Simulation summary

CsO8 (No. 12)
functional: r2SCAN
plasma frequency ω_p: 0.73 eV
r.m.s. Fermi speed: 0.90 ×10⁵ m/s
ρ_0 × λ: 87.2 ×10⁻¹⁶ Ω m²
minimum unscreened plasma frequency: 0.18 eV
largest principal value of ω_p: 1.24 eV
figure of merit ρλ along the optimal transport axis: 30.9 ×10⁻¹⁶ Ω m²

Mg2RhGe (magnesium rhodium germanide) (No. 160)
functional: r2SCAN
plasma frequency ω_p: 4.91 eV
r.m.s. Fermi speed: 7.82 ×10⁵ m/s
ρ_0 × λ: 17.7 ×10⁻¹⁶ Ω m²
minimum unscreened plasma frequency: 1.29 eV
largest principal value of ω_p: 5.95 eV
figure of merit ρλ along the optimal transport axis: 12.2 ×10⁻¹⁶ Ω m²

Pt4Cu3Al intermetallic (No. 139)
functional: r2SCAN
plasma frequency ω_p: 5.28 eV
r.m.s. Fermi speed: 6.23 ×10⁵ m/s
ρ_0 × λ: 12.0 ×10⁻¹⁶ Ω m²
minimum unscreened plasma frequency: 5.21 eV
largest principal value of ω_p: 5.42 eV
figure of merit ρλ along the optimal transport axis: 11.9 ×10⁻¹⁶ Ω m²

SrZnIn intermetallic (No. 12)
functional: r2SCAN
plasma frequency ω_p: 3.67 eV
r.m.s. Fermi speed: 5.16 ×10⁵ m/s
ρ_0 × λ: 21.0 ×10⁻¹⁶ Ω m²
minimum unscreened plasma frequency: 3.04 eV
largest principal value of ω_p: 4.20 eV
figure of merit ρλ along the optimal transport axis: 16.9 ×10⁻¹⁶ Ω m²

VNi6Rh intermetallic (No. 38)
functional: r2SCAN
plasma frequency ω_p: 3.33 eV
r.m.s. Fermi speed: 1.95 ×10⁵ m/s
ρ_0 × λ: 10.3 ×10⁻¹⁶ Ω m²
minimum unscreened plasma frequency: 3.27 eV
largest principal value of ω_p: 3.39 eV
figure of merit ρλ along the optimal transport axis: 9.74 ×10⁻¹⁶ Ω m²

ScNi3Al2 (P6/mmm)
functional: r2SCAN
plasma frequency ω_p: 5.29 eV
r.m.s. Fermi speed: 5.72 ×10⁵ m/s
ρ_0 × λ: 10.6 ×10⁻¹⁶ Ω m²
minimum unscreened plasma frequency: 3.57 eV
largest principal value of ω_p: 7.65 eV
figure of merit ρλ along the optimal transport axis: 5.58 ×10⁻¹⁶ Ω m²

La3Pt6Zn2 intermetallic (No. 229)
functional: r2SCAN
plasma frequency ω_p: 2.76 eV
r.m.s. Fermi speed: 3.57 ×10⁵ m/s
ρ_0 × λ: 24.8 ×10⁻¹⁶ Ω m²

CaTiTaIr2 intermetallic (No. 119)
functional: r2SCAN
plasma frequency ω_p: 3.50 eV
r.m.s. Fermi speed: 3.90 ×10⁵ m/s
ρ_0 × λ: 16.7 ×10⁻¹⁶ Ω m²
minimum unscreened plasma frequency: 3.45 eV
largest principal value of ω_p: 3.61 eV
figure of merit ρλ along the optimal transport axis: 15.0 ×10⁻¹⁶ Ω m²

V5Mo4Cr intermetallic (No. 123)
functional: r2SCAN
plasma frequency ω_p: 6.50 eV
r.m.s. Fermi speed: 5.50 ×10⁵ m/s
ρ_0 × λ: 7.11 ×10⁻¹⁶ Ω m²
minimum unscreened plasma frequency: 5.50 eV
largest principal value of ω_p: 6.95 eV
figure of merit ρλ along the optimal transport axis: 6.19 ×10⁻¹⁶ Ω m²

Cu3CoS4 (copper cobalt sulfide) (No. 121)
functional: r2SCAN
plasma frequency ω_p: 4.09 eV
r.m.s. Fermi speed: 3.84 ×10⁵ m/s
ρ_0 × λ: 13.0 ×10⁻¹⁶ Ω m²
minimum unscreened plasma frequency: 4.00 eV
largest principal value of ω_p: 4.13 eV
figure of merit ρλ along the optimal transport axis: 12.3 ×10⁻¹⁶ Ω m²

Ca2Pd4As3P (P-4m2)
functional: r2SCAN
plasma frequency ω_p: 4.08 eV
r.m.s. Fermi speed: 5.47 ×10⁵ m/s
ρ_0 × λ: 17.7 ×10⁻¹⁶ Ω m²
minimum unscreened plasma frequency: 3.20 eV
largest principal value of ω_p: 4.46 eV
figure of merit ρλ along the optimal transport axis: 14.6 ×10⁻¹⁶ Ω m²

ScTiZn6 (P-6m2)
functional: r2SCAN
plasma frequency ω_p: 3.80 eV
r.m.s. Fermi speed: 4.78 ×10⁵ m/s
ρ_0 × λ: 17.9 ×10⁻¹⁶ Ω m²
minimum unscreened plasma frequency: 3.69 eV
largest principal value of ω_p: 3.85 eV
figure of merit ρλ along the optimal transport axis: 16.0 ×10⁻¹⁶ Ω m²